In₅Bi₃ [R3m, No. 160] by PET-OMAD-S (machine-learned potential) -> formation energy 0.05 eV per atom